an N dangling bond (backed by two Si) near the interface of SiO2 on Si3N4 (model 2), 0.9 Å into the amorphous Si3N4 from interface 2 by r2SCAN (remark: one site in one model; one charge is only metastable; the defect moves or rebonds away from this site; the same calculation in HSE06 missed its lab check) → ε(+1/0) − E_VBM, a-Si3N4 -1.16 eV